{"compound": "CdZn2S2Se", "space_group": "Cm", "system": "Ag_Cd center (next to 4 S), on 1 of 6 sublattice sites", "method": "HSE06", "computed largest E_g near the Fermi energy [eV]": 2.219, "computed E_LUMO − E_HOMO [eV]": 0.000}